1. gaseous WSCl2, name: dichlorosulfidotungsten: ωB97X-D3(BJ) (remark: a ground state's spin is unsure) W–S distance 2.086 angstrom, W–Cl distance (center to ligand) 2.260 angstrom, angle subtended at W by two Cl atoms 121 °, ∠Cl–W–S 119 °
2. gaseous WSCl3⁻, triplet, anion of: trichlorosulfidotungsten: ωB97X-D3(BJ) W–S distance 2.143 angstrom, center-to-ligand d_min(W–Cl) 2.324 angstrom, longest W–Cl distance from the central atom to a ligand 2.334 angstrom, smallest ∠(Cl–W–Cl) 101 °, largest chlorine–tungsten–chlorine bond angle 111 °, narrowest Cl–W–S angle 113 °
3. gaseous WSF4⁻, doublet, anion of: tetrafluorosulfidotungsten: ωB97X-D3(BJ) W–S distance 2.131 angstrom, W–F distance (center to ligand) 1.921 angstrom, smallest ∠(F–W–F) 83 °, largest fluorine–tungsten–fluorine bond angle 141 °, ∠F–W–S 110 °